Simulation summary

- W$_{2}$InLiO$_{8}$ (C2/c): DFT (r2SCAN) E$_{form}$ -2.3 eV per atom
- Ge4Sb2Te7 (R-3m): r2SCAN+rVV10 E$_{form}$ -0.1 eV per atom; vs measured: formation enthalpy -134.9 kJ/mol, or -0.10755 eV/atom (layered tetradymite-like, 298 K, silver-saturated, extrapolated from 455-505 K, EMF of galvanic cells)
- RuCa$_{3}$O$_{6}$ (R-3): DFT (r2SCAN) E$_{form}$ -2.4 eV per atom
- CeSiBO$_{5}$ (P3$_{1}$): r2SCAN+U E$_{form}$ -3.3 eV per atom
- LiAl(PO4)(OH) (P-1): DFT (r2SCAN) E$_{form}$ -2.6 eV per atom
- Cd$_{2}$TeS (P-4m2): r2SCAN+rVV10 E$_{form}$ -0.6 eV per atom
- ScAl2F9 (P-3m1): DFT (r2SCAN) E$_{form}$ -4.0 eV per atom
- (NH4)2NaFeF6 (Fm-3m): r2SCAN+U E$_{form}$ -1.6 eV per atom
- monoclinic VTe$_{2}$: r2SCAN+rVV10 E$_{form}$ -0.5 eV per atom
- gillespite I (FeBaSi$_{4}$O$_{10}$): r2SCAN+U E$_{form}$ -3.0 eV per atom
- Ge$_{2}$Te$_{2}$Se (Cmc2$_{1}$): r2SCAN+rVV10 E$_{form}$ -0.1 eV per atom
- VTi$_{15}$O$_{24}$ (P1): r2SCAN+U E$_{form}$ -3.1 eV per atom
- A15 Ta3Au (Pm-3n): DFT (r2SCAN) E$_{form}$ -0.1 eV per atom
- La$_{2}$H$_{5}$ (I4$_{1}$/amd): DFT (r2SCAN) E$_{form}$ -0.7 eV per atom
- NH$_{4}$Co(HCO$_{2}$)Cl$_{2}$ (C2/c): r2SCAN+U+rVV10 E$_{form}$ -0.9 eV per atom
- Cu2HgGeSe2S2 (Fmm2): DFT (r2SCAN) E$_{form}$ -0.3 eV per atom
- TaMg$_{2}$N$_{3}$ (C2/c): DFT (r2SCAN) E$_{form}$ -1.3 eV per atom
- Mg6CoO8 (Fm-3m): r2SCAN+U E$_{form}$ -2.6 eV per atom
- NiV4S8 (C2/m): DFT (r2SCAN) E$_{form}$ -1.0 eV per atom
- ZnGeF$_{6}$ (R-3): DFT (r2SCAN) E$_{form}$ -2.7 eV per atom
- CrSiF$_{6}$ (P-1): r2SCAN+U E$_{form}$ -3.2 eV per atom
- TmAl$_{3}$B$_{4}$O$_{12}$ (R32): DFT (r2SCAN) E$_{form}$ -3.1 eV per atom
- AgRu2(P2O7)2 (P-1): DFT (r2SCAN) E$_{form}$ -1.9 eV per atom
- CuYSe$_{2}$ (C2/m): DFT (r2SCAN) E$_{form}$ -1.4 eV per atom